Compound & Space group & System & Theory & Remark & Result \\
\hline
amorphous InGaZnO4 (cooled at 3 K/ps) & - & Ga atom (with a share of the trapped electrons; neighbours O at 1.87, 1.87 and 1.98 Å; nearest metal In at 2.60 Å; 1.51 Å from the defect) at an O vacancy holding one H (charge -1; as H on metal; the missing O was bonded to 2 In and 1 Ga; nearest metals Ga at 1.5 Å, In at 1.8 Å, In at 2.3 Å, Zn at 3.1 Å and Zn at 3.2 Å) & r2SCAN & such values missed their lab check; a learned potential made the glass; it may ionize in a larger cell; metals trap two of the electrons, and in HSE06 such forms are almost never as stable as charge +1; the sign means little, as η is near 1 & C_Q(⁷¹Ga) -21.2 MHz; quadrupole asymmetry parameter η 0.93 \\
SiO2(101) (α-cristobalite, single SiOH: 4.9 nm⁻²) & - & C atom (in C7H15N2, which has no bond to the surface; bonded to N and 2 C; one of 2 alike) of reacted N,N'-dimethyl-2,4-pentanediimine (enamine) (turned into C7H15N2 (with H from the slab, with no bond to the surface)), coverage 0.61 per nm² & PBEsol ΔSCF on r2SCAN+rVV10 geometries & not checked against measurements; other products may be lower & core-level C 1s binding-energy shift (relative to C bonded to N and 2 C in gaseous Hnacnac, 1.34, 1.38 and 1.50 Å from its heavy neighbours) 1.16 eV \\
rhodium monosilicide & Pnma & N diffusing interstitially, in the fastest direction, along [010] & PBEsol + harmonic transition-state theory on rescaled r2SCAN geometries and vibrations & not checked against measurements & log10 of the diffusion coefficient in m²/s at 100 °C -18.1; log10 of the diffusion coefficient in m²/s at 400 °C -12.9; log10 of the diffusion coefficient in m²/s at 800 °C -10.5; diffusion activation energy Q (from the slope of the Arrhenius plot at 400 °C) 0.87 eV; log₁₀[D₀/(m² s⁻¹)] at 400 °C -6.4 \\
Ru replacing Al at the coincidence interface between RuAl(110) and Ti(0001) & - & one antisite atom per 1.26 nm², matched at 10:18 surface cells, rotated by 5.3°, Ti strained by -2.2% and -4.2% & r2SCAN & this method missed its lab check; an idealized interface, with no sites tried inside the Ti; a lower structure may exist; a lower, rearranged form isn't counted; the conductor would break within itself first & ΔW_sep per antisite (Rice–Wang), antisite on the RuAl fracture surface, negative if embrittling 0.37 eV; antisite-induced change in the work of separation per area, RuAl fracture surface 0.05 J m-2 \\